DFT (PBEsol) predicts that NbWVSi6 (Fmm2) has a formation energy of -0.51 eV per atom.
DFT (PBE) predicts that SrCaSn2O6 (P4/mmm) has a lowest optical phonon at the zone centre (negative if imaginary) of -127.0 cm⁻¹.
LDA+SOC gives HfMo2C2Si (P3m1) a theoretical band gap of 0.00 eV.
rev-vdW-DF2 gives AlB2P3 (Cmcm) a lattice constant a of 3.384 Å, a lattice constant b of 18.32 Å, a lattice constant c of 6.929 Å, a density of 2.188 g/cm³, a mean distance to the nearest neighbour of 1.919 Å and a shortest distance from B to its first shell of neighbours of 1.850 Å.
SCAN gives Re2ZnAl (P4/mmm) a density of states within about 0.2 eV of the Fermi level of 0.838 states/eV per atom and a mean Fermi velocity of 5.633 10⁵ m/s.
DFT (LDA) predicts that TaTiN2 (P4/mmm) (ε_biax = +2.4% in the (001) plane, all other strains zero) has a lowest optical phonon at the zone centre (negative if imaginary) of 145.8 cm⁻¹.
DFT (PBEsol) gives Ba2ScTaO6 (Pmm2) (-3% biaxial strain in the (010) plane) a volume of 13.3 Å³ per atom.
GLLB-SC gives a two-dimensional (2D) nanosheet of SnPbSSe (under an in-plane biaxial strain of -0.75%) a theoretical band gap of 2.15 eV.